DFT results

According to r2SCAN+rVV10, Mo$_2$SeS$_3$ [P2$_1$/m] has a density of 5.41 g/cm³, an energy above competing phases of 3 meV/atom and a cohesive energy of 4.92 eV/atom.
At the r²SCAN level, spinel zinc indate shows a volume of 12.7 Å³/atom.
According to r²SCAN, Mn$_2$Co$_5$SiB$_2$(211) surface [P4/mbm] has a surface energy of 2.72 J/m2.
According to DD-r2SCANH with spin-orbit coupling, MgCdSe2 [P-4m2] has a computed band gap of 2.96 eV.
According to a fit to the RPA's screening (on r2SCAN's bands), As$_4$Te$_3$S$_3$ [Pmc2$_1$] has an inverse range of the screening of 1.24 Å⁻¹.
At the r2SCAN+U level, orthorhombic chromium molybdate shows a lowest optical vibration at Γ of 28 cm⁻¹.
According to r2SCAN+rVV10, InGa$_7$Sb$_8$ [F-43m] has a formation energy of -0.20 eV/atom.
At the r²SCAN level, hexagonal close-packed niobium (non-spin-polarized) shows a formation energy of 0.31 eV/atom.
At the PBEsol level, Zr$_5$N$_6$ [C2/m] shows a phonon-limited resistivity at 300 K along the best direction of 28.85 μΩ cm, a ratio of the highest to the lowest resistivity by direction of 1.31, a phonon-limited resistivity at 77 K by Ziman's formula of 2.40 μΩ cm, a rise of the phonon-limited resistivity with temperature at 300 K of 0.457 % per K, a Drude lifetime of the electrons at 300 K of 6.9 fs and a plasma energy in PBEsol of 4.63 eV.
According to the RPA on formation and cohesion (on r2SCAN's orbitals), Mg$_4$NiIn [Immm] (remark: from fcc In) has a formation energy by the RPA of -0.12 eV per atom.
At the r2SCAN+rVV10 level, Ga$_5$As$_3$Te$_3$(201) surface [Pc] shows a surface energy of 0.68 J/m2.
At the r²SCAN level, Th$_6$MnHg$_2$(21-30) surface [P-62m] shows a surface energy of 1.05 J/m2.